Calculated properties

Crystal; Space group; Case; Method; Remark; Surface energy [J/m²]
(10-10)-oriented AlTi2 surface; No. 194; 7.8-Å-thick slab; HSE06; doubtful: it includes the strain energy of another functional's geometry; 2.46
(11-20)-oriented Hg3Se2Te2Zn surface; No. 160; 8.8-Å-thick slab; GAM; doubtful: it includes the strain energy of another functional's geometry; 0.02
Ta2WGe6; C222; (001) surface, 6.7 Å film; r²SCAN; -; 1.78
(100)-oriented AuNaO2 surface; No. 63; 7.2-Å-thick slab; LDA; doubtful: it includes the strain energy of another functional's geometry; 0.36
(110)-oriented CuPd2V surface; No. 123; 3.8-Å-thick slab; PBEsol; -; 2.13
(110)-oriented Mo8Ru surface; No. 139; 6.6-Å-thick slab; r²SCAN; -; 3.16
Fe3B4; Immm; (010) surface, 7.4 Å film; HSE06; doubtful: it includes the strain energy of another functional's geometry; 2.71
(100)-oriented Ca2MgPt2 surface; No. 71; 4.3-Å-thick slab; HSE06; doubtful: it includes the strain energy of another functional's geometry; 0.92